First-principles data

The (11-20) surface of SrMg2Rh (R3m) (4.6 Å film) was studied in r2SCAN+SOC (remark: doubtful: it includes the strain energy of another functional's geometry), where its surface formation energy equals 0.61 J m-2.